| Formula | Symmetry | Case | Method | Remark | Formation energy [eV] |
|---|---|---|---|---|---|
| ZnCd<sub>4</sub>S<sub>4</sub>Te | Cm, monoclinic | neutral cadmium monovacancy (VCd) (site 1 of 4), 30-atom supercell, referenced to the pure elements | LDA | doubtful: it includes the strain energy of another functional's geometry | 2.90 |
| In<sub>2</sub>BaO<sub>4</sub> | Fd-3m, cubic | neutral oxygen monovacancy (VO), 28-atom supercell, referenced to the pure elements | MACE-MPA-0 (machine-learned potential) | - | 3.90 |
| SrCo4O8 | R-3m | neutral Co interstitial, 26-atom cell, from the pure elements | r²SCAN+rVV10 | doubtful: it includes the strain energy of another functional's geometry | -0.53 |
| Ni<sub>2</sub>AgIO<sub>6</sub> | R3, rhombohedral | neutral nickel antisite on the silver site (NiAg), 40-atom supercell, referenced to the pure elements | PBEsol | doubtful | -1.00 |